First-principles data

compound	symmetry	functional	result
rhombohedral K2Pd2Tl	No. 166	r²SCAN+rVV10	avg. Bader vol. (K) 48.2 Å3; avg. Bader vol. (Pd) 29.9 Å3; avg. Bader vol. (Tl) 31.7 Å3
orthorhombic C7H6AgNO2	No. 33	r²SCAN+rVV10	second-order elastic constant C44 13.1 GPa; second-order elastic constant C55 6.3 GPa; second-order elastic constant C66 4.9 GPa